Simulation summary

rev-vdW-DF2 run on MoO2I adsorbed on Mo(110) precovered with 6.2 O per nm², 1.12 nm² cell (remark: this method missed its lab check on clean surfaces; the layer rearranges into a higher form than its reference, and a lower one may exist; a bond is so stretched that an adsorbate may be little more than its pieces; an adsorbed state may be short-lived) finished: adsorption energy difference from the bare surface (positive if weaker) = 1.60 eV